| crystal | case | functional | remark | ΔBE(Ti 2p3/2) vs. the substrate peak [eV] |
|---|---|---|---|---|
| clean anatase TiO$_2$(101) | Ti atom (bonded to 4 Cl, and to 2 O of the surface) of intact adsorbed TiCl4, surface concentration Γ = 0.86 nm⁻² | PBEsol ΔSCF on r2SCAN+rVV10 geometries | its lab check passed, but had no case like this; less sure for a transition metal in a compound | -0.04 |
| TiN(111) with a complete NH monolayer at the would-be N positions | surface Ti atom (bonded to 2 N, and to 3 O of the adsorbate; 1.4 Å above the adsorbate-free surface's top heavy atom) beside reacted O3 (split into HO2 (with H from the slab, on Ti) and O (on Ti)), surface concentration Γ = 1.08 nm⁻² | PBEsol ΔSCF on r2SCAN+rVV10 geometries | its lab check passed, but had no case like this; an idealized termination; other products may be lower | 0.35 |